Simulation summary

We ran MS-PBEl on SrHg2Al2 [I4/mmm] and found that its formation energy is -0.42 eV/atom.
When Ti2GaB6 [R-3m] is calculated with r2SCAN+rVV10, the formation energy is -0.53 eV/atom.
We ran DFT (PBEsol) on NiCuSn4 [P4/mmm] and found that its formation energy is -0.12 eV/atom.
When Cd4Zn3S5Te2 [R3m] is calculated with HSE06 hybrid DFT, the formation energy is -0.70 eV/atom.
When Sn2HfTe6 [C2/m] is calculated with rVV10, the formation energy is -0.29 eV/atom.
When Mg4IrRhSn2 [P-6m2] is calculated with LAK (remark: doubtful: it includes the strain energy of another functional's geometry), the formation energy is -0.43 eV/atom.
We ran DFT (PBEsol) on AuAlSe2O8 [C2/m] and found that its formation energy is -0.99 eV/atom.
We ran DFT (PBEsol) on AuGeBi [P3m1] and found that its formation energy is 0.04 eV/atom.
When AuGaO2 [P6_3/mmc] is calculated with HSE06 hybrid DFT, the formation energy is -1.19 eV/atom.
We ran r2SCAN+SOC on InAl2NP2 [Cm] and found that its formation energy is -0.62 eV/atom.
We ran DFT (PBEsol) on MgLa2HfO6 [R-3] and found that its formation energy is -3.46 eV/atom.
We ran HSE06 hybrid DFT on K2PdS2 [Cmc2_1] (remark: doubtful: it includes the strain energy of another functional's geometry) and found that its formation energy is -1.04 eV/atom.
When In2AlGaS4 [C2] is calculated with r2SCAN meta-GGA, the formation energy is -0.82 eV/atom.
When Cs2NaNbSe4 [I-42m] is calculated with r2SCAN meta-GGA, the formation energy is -1.29 eV/atom.
When W5Al [P4/mmm] is calculated with r2SCAN meta-GGA, the formation energy is 0.09 eV/atom.
When Ti3IrCo2 [P4/mmm] is calculated with PET-OMat-S (machine-learned potential), the formation energy is -0.55 eV/atom.
We ran HSE06 hybrid DFT on Re3MoSe2Te6 [P3m1] (remark: doubtful: it includes the strain energy of another functional's geometry) and found that its formation energy is -0.04 eV/atom.
When LiAgGa2Se4 [I-4] is calculated with SG4 (remark: doubtful: it includes the strain energy of another functional's geometry), the formation energy is -0.62 eV/atom.
When ordered In2Se2.5S0.5 [Pm] is calculated with HSE06 hybrid DFT, the formation energy is -0.63 eV/atom.
When Hf3ON [R3m] is calculated with r2SCAN meta-GGA, the formation energy is -1.81 eV/atom.
We ran r2SCAN-L on TaAlC2 [P4/mmm] and found that its formation energy is -0.22 eV/atom.
When SrBeSbH [P3m1] is calculated with SOGGA11, the formation energy is -0.63 eV/atom.
We ran r2SCAN+rVV10 on Ta3CrMo2 [P4/mmm] (remark: doubtful: it includes the strain energy of another functional's geometry) and found that its formation energy is -0.07 eV/atom.
We ran r2SCAN+rVV10 on Al3B2As5 [I-4m2] and found that its formation energy is -0.23 eV/atom.